First-principles data

Crystal & Case & Theory & Remark & Result \\
\hline
non-crystalline In–Ga–Zn oxide with [In]:[Ga]:[Zn] = 10:1:1 & In atom (bonded to 7 O at 2.16 to 2.42 Å), defect-free, quenched sample 2 & r2SCAN with semicore states & such values missed their lab check, which had only other elements; a learned potential made the glass & QCC C_Q for In-115 -139 MHz \\
amorphous InGaZnO4 (a-InGaZnO4) & In atom (bonded to 6 O; 3.78 Å from the defect) at an O vacancy (charge 0; the missing O was bonded to 1 In, 1 Ga and 2 Zn; nearest metals Zn at 1.5 Å, Ga at 2.0 Å, Zn at 2.3 Å, In at 2.9 Å and Ga at 3.3 Å) & r²SCAN & such values missed their lab check, which had only other elements; a learned potential made the glass & QCC C_Q for In-115 155 MHz; η (EFG) 0.70 \\
non-crystalline In–Ga–Zn oxide with [In]:[Ga]:[Zn] = 1:2:1 & In atom (with a share of the trapped electrons; neighbours O at 2.07, 2.15, 2.41 and 2.58 Å; nearest metal Ga at 2.64 Å; 1.35 Å from the defect) at an O vacancy (charge 0; the missing O was bonded to 3 In and 1 Ga; nearest metals In at 1.3 Å, Ga at 2.0 Å, In at 2.4 Å, In at 2.5 Å and Zn at 3.1 Å) & HSE06 on r2SCAN geometries & such values missed their lab check, which had only other elements; a learned potential made the glass & QCC C_Q for In-115 -379 MHz; η (EFG) 0.76 \\
non-crystalline In–Ga–Zn oxide with [In]:[Ga]:[Zn] = 2:2:1 & In atom (bonded to 5 O; 3.66 Å from the defect) at interstitial H (charge -1; as H on metal; nearest metals In at 1.9 Å, In at 1.9 Å, Zn at 3.0 Å, Ga at 3.3 Å and In at 3.4 Å) & LAK on r2SCAN geometries & such values missed their lab check, which had only other elements; a learned potential made the glass; usually not the lowest form at this charge & QCC C_Q for In-115 -219 MHz \\
non-crystalline In–Ga–Zn oxide with [In]:[Ga]:[Zn] = 2:1:1 & In atom (neighbours O at 2.06, 2.09, 2.12 and 2.30 Å; H at 1.85 Å; nearest metal Ga at 3.11 Å; 1.85 Å from the defect) at an O vacancy holding two H (charge 0; as two H on metals; the missing O was bonded to 4 In; nearest metals In at 1.9 Å, In at 2.4 Å, In at 2.6 Å, In at 3.5 Å and In at 3.6 Å) & r²SCAN & such values missed their lab check, which had only other elements; a learned potential made the glass; includes a lasting rearrangement of the glass & QCC C_Q for In-115 -114 MHz; η (EFG) 0.89 \\
amorphous In-Ga-Zn oxide (In:Ga:Zn = 4:2:3) & In atom (bonded to 5 O at 2.06 to 2.28 Å), defect-free, quenched sample 3 & r²SCAN & such values missed their lab check, which had only other elements; a learned potential made the glass & QCC C_Q for In-115 321 MHz; η (EFG) 0.83 \\
amorphous In-Ga-Zn oxide (In:Ga:Zn = 3:1:2) & In atom (bonded to 6 O; 3.46 Å from the defect) at interstitial H (charge -1; as H on metal; nearest metals Zn at 1.8 Å, In at 1.9 Å, Zn at 2.5 Å, In at 2.7 Å and Ga at 3.3 Å) & LAK on r2SCAN geometries & such values missed their lab check, which had only other elements; a learned potential made the glass; usually not the lowest form at this charge; includes a lasting rearrangement of the glass; the sign means little, as η is near 1 & QCC C_Q for In-115 -186 MHz \\
amorphous In2O3 (a-In2O3) & In atom (bonded to 5 O at 2.06 to 2.24 Å), defect-free, quenched sample 2 & r²SCAN & such values missed their lab check, which had only other elements; a learned potential made the glass & QCC C_Q for In-115 181 MHz; η (EFG) 0.28 \\
amorphous In-Ga oxide (In:Ga = 1:1) & In atom (bonded to 5 O; 3.15 Å from the defect) at interstitial H (charge -1; as a hydroxyl; nearest metals Ga at 2.6 Å, In at 2.6 Å, In at 2.6 Å, In at 2.7 Å and In at 3.2 Å) & LAK on r2SCAN geometries & such values missed their lab check, which had only other elements; a learned potential made the glass; it may ionize in a larger cell; metals trap two of the electrons, and in HSE06 such forms are almost never as stable as charge +1 & QCC C_Q for In-115 315 MHz \\
non-crystalline In–Ga–Zn oxide with [In]:[Ga]:[Zn] = 3:1:1 & In atom (bonded to 6 O at 2.09 to 2.31 Å), defect-free, quenched sample 3 & r2SCAN with semicore states & such values missed their lab check, which had only other elements; a learned potential made the glass & QCC C_Q for In-115 87 MHz \\
In-Zn-O in the amorphous phase (In:Zn at. ratio 1:2) & In atom (bonded to 5 O; 2.58 Å from the defect) at interstitial H (charge +1; as a hydroxyl; nearest metals Zn at 2.3 Å, In at 2.6 Å, In at 2.8 Å, In at 2.9 Å and Zn at 3.2 Å) & r²SCAN & such values missed their lab check, which had only other elements; a learned potential made the glass & QCC C_Q for In-115 200 MHz; η (EFG) 0.60 \\